HfVPt2S8 in P2/m was studied in rev-vdW-DF2, where its mean distance from the V site to its 6 nearest neighbours equals 2.403 Å.

Hf5VC6 in C2/m was studied in r2SCAN, where its mean distance from the V site to its 6 nearest neighbours equals 2.224 Å.

monoclinic V2ReS3Se3 in Cm, no. 8 was studied in r2SCAN+D3(BJ), where its mean distance from the V site to its 6 nearest neighbours equals 2.392 Å.

Within r2SCAN, monoclinic ordered ZrVS3.5Se0.5 in Cm, no. 8 is found to have a mean distance from the V site to its 6 nearest neighbours of 2.418 Å.

Within r2SCAN+rVV10, monoclinic ZrVSe4 in P2/m, no. 10 is found to have a mean distance from the V site to its 6 nearest neighbours of 2.550 Å.

monoclinic WVS4 in Cm, no. 8 was studied in r2SCAN+D3(BJ), where its mean distance from the V site to its 6 nearest neighbours equals 2.352 Å.

Within r2SCAN+D3(BJ), monoclinic V3ZrS3Se5 in Cm, no. 8 is found to have a mean distance from the V site to its 6 nearest neighbours of 2.470 Å.

monoclinic V3Hf2Ta3C8 in P2/m, no. 10 was studied in PBEsol, where its mean distance from the V site to its 6 nearest neighbours equals 2.127 Å.

Within PBEsol, Mg2VTaN4 in P2/m is found to have a mean distance from the V site to its 6 nearest neighbours of 2.091 Å.

monoclinic VZr5C6 in C2/m, no. 12 was studied in r2SCAN, where its mean distance from the V site to its 6 nearest neighbours equals 2.239 Å.

monoclinic Ag2VGaO4 in C2/m, no. 12 was studied in PBEsol, where its mean distance from the V site to its 6 nearest neighbours equals 2.001 Å.

Within r2SCAN, monoclinic MoV3S6Se2 in C2/m, no. 12 is found to have a mean distance from the V site to its 6 nearest neighbours of 2.389 Å.

Within r2SCAN, cubic Pb2CoVO6 in Fm-3m, no. 225 (lattice parameters set to Pb2CoNbO6 values) is found to have a mean distance from the V site to its 6 nearest neighbours of 1.898 Å.

Within HSE06, monoclinic Li3VO4 in P2/c, no. 13 is found to have a mean distance from the V site to its 6 nearest neighbours of 1.899 Å.

ScBi3V2O9 in C2/m was studied in PBEsol, where its mean distance from the V site to its 6 nearest neighbours equals 1.951 Å.